{"compound": "NdGaC", "space_group": "C2/m", "system": "(112̄) face", "method": "r2SCAN meta-GGA", "surface energy γ [J m-2]": 0.90}
{"compound": "Y₂ScN₃", "space_group": "Immm", "method": "HSE06 hybrid DFT", "net spin moment [μB per atom]": 0.00}
{"compound": "Ni-diopside (CaNiSi₂O₆)", "method": "r²SCAN+U", "ρ_calc [g cm⁻³]": 3.81, "E_compound − E_competing phases [meV atom⁻¹]": -15}
{"compound": "Ti2Nb5", "space_group": "C2/m", "method": "r2SCAN meta-GGA", "cell volume per atom [Å³/atom]": 17.7}
{"compound": "Sc4Hf3O12", "space_group": "P-1", "method": "r2SCAN meta-GGA", "compression modulus [GPa]": 197}
{"compound": "Mg2ZrN2", "space_group": "P-3m1", "method": "isotropic Eliashberg theory in r²SCAN", "superconducting T_c within the isotropic approximation to Eliashberg theory [K]": 0.1}
{"compound": "LiZr₃Te₆", "space_group": "P3̄1m", "method": "r²SCAN+rVV10", "compression modulus [GPa]": 33}
{"compound": "Sc₂GeI₂", "space_group": "R3̄m", "system": "(0001) face", "method": "r²SCAN+D4", "ionization potential [eV]": 4.62}
{"compound": "Ba₆NiAg₂", "space_group": "P2₁/c", "method": "r²SCAN+rVV10", "ρ_calc [g cm⁻³]": 4.75, "E_compound − E_competing phases [meV atom⁻¹]": 34, "crystal binding energy relative to isolated atoms [eV/atom]": 2.81, "DOS at the Fermi level [per eV per atom]": 0.74}
{"compound": "TlAgCdTe₃", "space_group": "Cm", "method": "r²SCAN+rVV10", "remark": "without scattering by electrons", "κ_L along a at 300 K (BTE, r2SCAN) [W/(m K)]": 1.41, "κ_L along b at 300 K (r2SCAN, phonon BTE) [W/(m K)]": 1.51, "c-axis lattice thermal conductivity at 300 K from the Boltzmann transport equation with r2SCAN [W/(m K)]": 1.35, "average lattice thermal conductivity κ_L at 300 K without isotope scattering (Boltzmann transport equation, r2SCAN) [W/(m K)]": 1.44, "LTC in the direction of easiest heat flow at 300 K from the phonon Boltzmann equation at the r2SCAN level [W/(m K)]": 1.51}
{"compound": "CaAgF₄", "space_group": "I4/mcm", "method": "r2SCAN meta-GGA", "cell volume per atom [Å³/atom]": 13.7}
{"compound": "BiZrRuO6", "space_group": "P312", "method": "Boltzmann equation in r²SCAN", "remark": "without scattering by spins", "κ_ph anisotropy ratio (max/min, 300 K, r2SCAN-BTE)": 1.09, "r2SCAN BTE phonon thermal conductivity κ_ph in the direction of poorest heat conduction at 300 K [W/(m K)]": 1.95, "mean phonon thermal conductivity at 300 K calculated with the r2SCAN functional [W/(m K)]": 2.07}